DFT results

Crystal & Case & Theory & Remark & Result \\
\hline
SiH$_3$CH$_3$ adsorbate on the Si-terminated (011) surface of PtSi (axis setting b < a < c) precovered with 15.8 Si atoms per nm² & A = 1.58 nm² & rev-vdW-DF2 & the search may have missed a lower arrangement of the layer & net QTAIM charge on the adsorbate -0.03 e; change in surface work function after adsorption -0.05 eV; top harmonic vibrational frequency of the adsorbed species 3018 1/cm \\
zircon (ZrSiO$_4$) & fluorine–phosphorus complex ($\mathrm{F_{O}}$–$\mathrm{P_{Si}}$), charge -1, spin 1/2, about C1 symmetry, nucleus: Si with 4 O at 1.60 to 1.63 Å, 3.65 Å from the atom with the most spin & HSE06 & this charge is never the stable one; the isotropic part lacks core polarization & isotropic hyperfine interaction with the ²⁹Si nucleus -10.2 MHz; axial component b of the ²⁹Si hyperfine tensor (A∥ = a + 2b) -0.55 MHz \\